- Hf4Al2CN (space group P-3m1): PET-MAD-S 1.6 (machine-learned potential) volume 16.0 Å^3/atom
- Nb2LaBaO6 (space group #123): HSE06 volume 13.4 Å^3/atom
- Nb2AlLuO8 (space group #8): r2SCAN E_f -3.15 eV per atom
- LaYMo2N6 (space group Pm): r2SCAN total (electronic + ionic) dielectric constant 24.5
- Y3HfZn4 (space group P4/mmm), on the lattice of Sc3HfZn4: r2SCAN electronic density of states near the Fermi level (within about 0.2 eV) 0.848 states/eV per atom
- Lu4PbBaO8 (space group #38), -1.5% equibiaxial strain in (001): PBEsol (remark: without LO-TO splitting) ω_max(Γ) 593 cm⁻¹
- AgCd2Y3 (space group #123): WC volume 24.3 Å^3/atom
- InPtNb (space group #216): RPA@r2SCAN E_f -0.47 eV per atom